Relaxed structures from a DFT study of the reaction SiH2I2* → SiH2I* + I* on Si-terminated Mo3Si(110) precovered with 17.0 O per nm²

They can include metastable forms and reference structures, such as a clean host or a free molecule. Learned potentials proposed many of the starting structures, and made any amorphous part.

A slab (Mo48O23Si24), relaxed in rev-vdW-DF2 with the first 32 atoms held:
95
Lattice="11.9807 0 0 -3.9936 11.2955 0 0 0 25" pbc="T T F"
Si 5.99 0 6
Si 9.984 1.412 6
Si 1.997 2.824 6
Si 5.99 4.236 6
Si -1.997 5.648 6
Si 1.997 7.06 6
Si 5.99 8.472 6
Si -1.997 9.884 6
Mo 0.499 0.706 6.865
Mo 3.494 0.706 6.865
Mo -0.499 3.53 6.865
Mo 8.486 3.53 6.865
Mo 4.493 6.354 6.865
Mo 7.488 6.354 6.865
Mo 0.499 9.178 6.865
Mo 3.494 9.178 6.865
Mo 7.987 0.706 7.729
Mo 5.99 2.118 7.729
Mo 3.994 3.53 7.729
Mo 1.997 4.942 7.729
Mo 0 6.354 7.729
Mo -1.997 7.766 7.729
Mo 7.987 9.178 7.729
Mo 5.99 10.589 7.729
Mo 1.498 2.118 8.594
Mo 10.483 2.118 8.594
Mo 6.489 4.942 8.594
Mo 9.485 4.942 8.594
Mo 2.496 7.766 8.594
Mo 5.491 7.766 8.594
Mo -1.498 10.589 8.594
Mo 1.498 10.589 8.594
Si 4.038 1.388 9.428
Si 8.001 2.854 9.445
Si 0.016 4.296 9.445
Si 4 5.598 9.438
Si -0.021 8.514 9.448
Si 4.022 9.934 9.435
Si 7.983 11.252 9.353
Si 7.944 7.059 9.491
Mo 2.503 3.553 10.292
Mo 1.47 6.302 10.331
Mo 9.524 0.652 10.39
Mo 6.619 0.763 10.373
Mo 5.452 3.478 10.392
Mo -1.487 6.377 10.357
Mo -2.594 9.168 10.459
Mo 6.474 9.271 10.454
Mo 0.049 2.165 10.924
Mo 4.01 7.693 10.981
Mo 2.055 0.695 11.101
Mo 10.047 3.554 11.067
Mo 2.122 9.191 11.217
Mo 8.005 4.892 11.314
Mo 5.866 6.195 11.349
Mo 0.101 10.663 11.251
Mo -0.238 7.848 11.986
O 10.952 0.742 12.138
Mo 4.321 1.988 12.119
Mo 7.818 2.246 12.085
Mo 3.225 4.955 12.075
Mo 8.187 7.516 12.078
Mo 0.61 4.885 12.198
O -2.783 10.493 12.29
Mo 4.912 10.976 12.649
Mo 7.291 10.038 12.694
Si 6.369 0.285 12.911
O 3.13 10.088 12.941
O 9.698 2.84 13.026
O 1.443 8.422 13.041
O -0.588 9.702 12.962
O 2.55 1.299 13.057
Si 1.303 2.374 13.137
Si 5.698 3.856 13.086
O 8.867 5.823 13.109
O 6.519 7.037 13.145
O 4.786 0.232 13.16
O 7.319 3.955 13.19
O 4.959 5.301 13.174
Si 2.735 7.417 13.237
Si -2.065 9.043 13.194
Si -1.511 6.03 13.286
Si 5.139 7.986 13.294
O 1.996 3.795 13.453
O 2.009 5.997 13.476
Si 10.653 1.656 13.62
O 7.434 1.141 13.813
O 5.778 9.381 13.847
O 4.894 2.731 13.917
O -0.564 4.922 13.927
O -1.255 7.592 13.9
O 8.433 8.767 13.869
O 9.875 0.44 14.309
O 0.14 1.958 14.253
O 3.909 7.657 14.373
